Computed values

Compound & Space group & System & Method & Remark & Result & measured \\
\hline
orthorhombic Zr$_{2}$TaGe$_{6}$ & C222, no. 21 & - & HSE & - & calculated band gap 0.00 eV & - \\
rhombohedral In$_{3}$Ga$_{4}$P$_{4}$As$_{3}$ & R3m, no. 160 & -4.5% biaxial strain parallel to (0001) & r²SCAN & - & volume 22.1 Å³ per atom & - \\
tetragonal Ta$_{5}$Nb$_{3}$ & P4/mmm, no. 123 & - & SevenNet-l3i5 (machine-learned potential) & - & lowest optical phonon at the zone centre (negative if imaginary) 32.79 cm⁻¹ & - \\
BaBi & P63/mmc & - & GGA-PBEsol & without LO-TO splitting & highest zone-center phonon 95 cm⁻¹ & - \\
Na4CuBr5 & R3m & - & r²SCAN & - & electron effective mass 0.40 electron masses & - \\
trigonal V$_{4}$TiSSe$_{9}$ & P3m1, no. 156 & - & GGA-PBEsol & doubtful: it includes the strain energy of another functional's geometry & formation energy -0.80 eV per atom & - \\
CuInBr4 & C2/m & - & optB88-vdW & without LO-TO splitting & highest zone-center phonon 199 cm⁻¹ & - \\
monoclinic C$_{38}$H$_{22}$ & P2$_{1}$/c, no. 14 & at 1 GPa & rVV10 & without LO-TO splitting & highest zone-center phonon 3152 cm⁻¹ & - \\
Mg2SnCdSe4 & C2/m & - & GGA-PBEsol & - & shear modulus (Hill average) 33.40 GPa; Young's modulus (Hill average) 85.26 GPa; Poisson's ratio (Hill average) 0.276; longitudinal speed of sound in a polycrystal 4.428 km/s; transverse speed of sound in a polycrystal 2.461 km/s & - \\
tetragonal Ba$_{2}$MnSO$_{6}$ & P4/mmm, no. 123 & - & HSE & not the ground state & volume 12.4 Å³ per atom & - \\
tetragonal Sb$_{2}$InSn & P4/mmm, no. 123 & -3% (001) biaxial strain, out-of-plane dimension fixed & optB88-vdW & - & calculated band gap 0.00 eV & - \\
orthorhombic Cr$_{2}$B & - & +2.4% biaxial strain parallel to (001) & SevenNet-l3i5 (machine-learned potential) & - & energy relative to the unstrained cell 17.31 meV/atom; mean in-plane stress, positive in tension 11.79 GPa & - \\
InSbSe4 & P-1 & - & SevenNet-l3i5 (machine-learned potential) & - & formation energy -0.27 eV per atom & - \\
orthorhombic Y$_{2}$TaAs$_{3}$O & Immm, no. 71 & - & LAK & doubtful: it includes the strain energy of another functional's geometry & formation energy -1.37 eV per atom & - \\
trigonal AlSnO$_{3}$ & P-31m, no. 162 & - & AM05 & - & calculated smallest direct gap 2.023 eV & - \\
orthorhombic Rb$_{2}$PbS$_{2}$ & Ibam, no. 72 & - & HSE & - & volume 36.8 Å³ per atom & - \\
Hf$_{2}$SnC MAX phase & P6$_{3}$/mmc, no. 194 & - & r²SCAN & - & density of states within about 0.2 eV of the Fermi level 0.353 states/eV per atom & - \\
Ba3ZrTi2O9 & Pmm2 & +3% biaxial strain in the (010) plane & MACE-MPA-0 (machine-learned potential) & - & volume 14.7 Å³ per atom & - \\
B5N4Sb & Imm2 & on the lattice of B5N4As & WC & - & density of states within about 0.2 eV of the Fermi level 0.103 states/eV per atom & - \\
In2PbMnCl6 & R-3 & - & HSE06+BSE & - & binding energy of the lowest direct exciton 0.619 eV; refractive index at 589 nm with excitons 2.219 & - \\
MgK2SiSe4 & I-42m & - & CAM-B3LYP & - & calculated smallest direct gap 5.189 eV & - \\
monoclinic CoCuInSb & P2/m, no. 10 & - & MACE-MPA-0 (machine-learned potential) & - & volume 18.1 Å³ per atom & - \\
SnZn7S7Se & P3m1 & - & GGA-PBEsol & doubtful: the gap is so narrow that the bands may be inverted & electron effective mass 0.87 electron masses & - \\
face-centered cubic Ar & - & at 2 GPa & rVV10 & - & electron effective mass 0.48 electron masses & Ar (solid, Fm-3m) at ambient pressure: electron mass 0.5 m_e (from Wannier series of Xe impurity, impurity exciton spectra) \\